Formula; Theory; Remark; Base-10 logarithm of the desorption rate constant in s⁻¹ at 200 °C; Base-10 logarithm of the desorption rate constant in s⁻¹ at 300 °C; Base-10 logarithm of the desorption rate constant in s⁻¹ at 400 °C
CH2CNH adsorbed on Co/Si-terminated CoSi2(110); detailed balance with unit sticking on rev-vdW-DF2; this method missed its lab check on binding energies; -6.3; -2.0; 1.0
AlH2Cl adsorbed on Al/Cu-terminated η2-CuAl(001) (axes b < c < a); detailed balance with unit sticking on rev-vdW-DF2; this method missed its lab check on binding energies; -4.7; -0.9; 1.6
CH3F on the Al/Ru-terminated (110) surface of RuAl; detailed balance with unit sticking on rev-vdW-DF2; this method missed its lab check on binding energies; 12.1; 12.4; 12.6
Al(CH3CH(CH2)CH3)F2 adsorbed on Al-terminated D0₂₃-ZrAl3(110); detailed balance with unit sticking on optB88-vdW//rev-vdW-DF2; the same calculation in rev-vdW-DF2 missed its lab check on binding energies; -4.8; -0.9; 1.9